Simulation summary

When a Bi atom occupying an Al lattice site in 2H-AlN (electrically neutral) is calculated with HSE06 (partly with r2SCAN force constants) + T-matrix (remark: not checked against measurements), the lowest resonant phonon-scattering frequency (sharp or broad, from the scattering phase shifts) is 2.3 THz.
When O$_\text{Si}$ in Si (neutral, O relaxed off the site, like an interstitial beside a vacancy) is calculated with HSE06 (partly with r2SCAN force constants) + T-matrix (remark: not checked against measurements; from a small supercell, whose images affect the defect strongly), the lowest resonant phonon-scattering frequency (sharp or broad, from the scattering phase shifts) is 2.1 THz.